Simulation summary

With r²SCAN+D3(BJ), we obtain for C22H10Cl4N2 (#2) (at 6 GPa) (remark: doubtful) a harmonic mean of the directional hole effective masses of 1.252 m₀. Calculations on NiSe2 (P-3m1) with OFR2 (remark: doubtful: it includes the strain energy of another functional's geometry) yield a formation energy per atom of -0.35 eV per atom. Experimentally, NiSe2 (Pa-3) has a formation enthalpy of -108.78 kJ/mol. Calculations on InGaB2N4 (I-42m) with DFT (PBEsol) yield an electron band mass of 0.28 m₀. With DFT-LDA, we obtain for AsSe2 (#166) a density of states within about 0.2 eV of the Fermi energy of 0.546 states/eV per atom. With DFT (r2SCAN), we obtain for GeSi2TaW2 (#38) (at 15 GPa) a mean atomic volume of 14.1 Å³ per atom. Calculations on Al8As3Sb5 (#160) (R3m order with 12% unlike pairs) with MACE-MPA-0 (machine-learned potential) yield a mean atomic volume of 27.3 Å³ per atom. Calculations on Mg2Zn5S5Se2 (R3m) with DFT (PBEsol) yield a calculated VBM–CBM gap of 1.63 eV. Calculations on Au3CaNi2 (#191) with DFT-LDA yield a net spin moment of 0.00 Bohr magnetons per atom. Calculations on AlGa4P5 (#119) with optB88-vdW yield a mean atomic volume of 20.8 Å³ per atom. Calculations on AgTi (#221) with MACE-MPA-0 (machine-learned potential) yield a Voigt–Reuss–Hill shear modulus of 27.07 GPa, a Hill-averaged Young's modulus of 74.58 GPa, an elastic stiffness constant C11 of 108.8 GPa, an elastic stiffness constant C12 of 98.24 GPa, an elastic stiffness constant C44 of 66.97 GPa and a Poisson's ratio from the Hill-averaged bulk and shear moduli of 0.378. Calculations on O (oxygen) (#139) (at 2 GPa) with rev-vdW-DF2 yield a density of states within about 0.2 eV of the Fermi energy of 0.390 states/eV per atom and an average electron speed at the Fermi level of 5.547 10⁵ m/s. Calculations on SrCa3Po4 (Pm-3m) (+1.5% biaxial strain in the (110) plane, other dimensions held) with DFT (r2SCAN) yield an electron band mass of 0.37 m₀. With hybrid DFT (HSE06), we obtain for Cu4MoNi3 (#115) (on the lattice of CoNi3Cu4) a density of states within about 0.2 eV of the Fermi energy of 0.497 states/eV per atom. Calculations on CS2 (carbon disulfide) (#64) (at 4 GPa) with rVV10 yield a Voigt–Reuss–Hill shear modulus of 9.28 GPa, a Hill-averaged Young's modulus of 25.25 GPa and a Poisson's ratio from the Hill-averaged bulk and shear moduli of 0.360. With hybrid DFT (HSE06), we obtain for Co3N (tricobalt nitride) (#182) a net spin moment of 1.00 Bohr magnetons per atom. Calculations on FHOSr (#186) (+3% shear strain between [1-100] and [11-20]) with mBJ yield an electron band mass of 0.61 m₀.